DFT results

According to r²SCAN+U+rVV10, HgFe₂Cl₈ (C2/m, No. 12) has a volume of 26.7 Å³/atom.
At the DFT-r2SCAN level, BaMgPtGa2 (Imm2) shows a volume of 22.7 Å³/atom.
At the DFT-r2SCAN level, LaNi2AsP (P4/nmm) shows a volume of 16.2 Å³/atom.
According to r²SCAN+rVV10, C₁₂H₁₆Cl₆N₂O₃ (P2/c, No. 13) has a volume of 12.0 Å³/atom.
According to DFT-r2SCAN, Ca₂Pt₆BP (Pmmn, No. 59) has a volume of 17.1 Å³/atom.
At the DFT-r2SCAN level, VPd₉Ga₂ (P4/mmm, No. 123) shows a volume of 14.6 Å³/atom.
At the DFT-r2SCAN level, HfCrAs2 (P-3m1) shows a volume of 18.5 Å³/atom.
At the r²SCAN+rVV10 level, Rb4FeS4 (P42/nmc) shows a volume of 31.3 Å³/atom.
At the DFT-r2SCAN level, CuOsF₆ (P3̄1c, No. 163) shows a volume of 12.5 Å³/atom.
According to r²SCAN+rVV10, C₉H₁₄EuN₃O₁₀S₃ (P1̄, No. 2) has a volume of 10.2 Å³/atom.
According to r²SCAN+U, Li2MnV(PO4)2F2 (P-1) has a volume of 10.9 Å³/atom.
According to DFT-r2SCAN, LiCuPtO₄ (Imma, No. 74) has a volume of 10.7 Å³/atom.
According to DFT-r2SCAN, Mg₆ZnGa₅ (Cmmm, No. 65) has a volume of 18.2 Å³/atom.
At the r²SCAN+U level, CsTl₂V₃F₁₂ (R3̄m, No. 166) shows a volume of 17.1 Å³/atom.
At the r²SCAN+rVV10 level, Rb3TlPa2Se6 (C2/m) shows a volume of 33.0 Å³/atom.
According to r²SCAN+rVV10, C12H20N2O5 (P-1) has a volume of 7.8 Å³/atom.
According to DFT-r2SCAN, Ag₅CuSe₄ (Immm, No. 71) has a volume of 20.6 Å³/atom.
At the r²SCAN+rVV10 level, Ag₈GeTe₆ (P1, No. 1) shows a volume of 25.6 Å³/atom.
According to r²SCAN+rVV10, CsPuHBr₆ (P1, No. 1) has a volume of 35.9 Å³/atom.
According to DFT-r2SCAN, Sc₃MgCo (P2₁/m, No. 11) has a volume of 21.6 Å³/atom.
According to DFT-r2SCAN, Mg₄NiRh (I422, No. 97) has a volume of 17.6 Å³/atom.
According to DFT-r2SCAN, Sc₄Pd₂AgAu (R3̄m, No. 166) has a volume of 18.7 Å³/atom.
At the DFT-r2SCAN level, La4PtO7 (C2/m) shows a volume of 15.6 Å³/atom.
At the DFT-r2SCAN level, Na₄Pd₃O₈ (R3̄m, No. 166) shows a volume of 12.3 Å³/atom.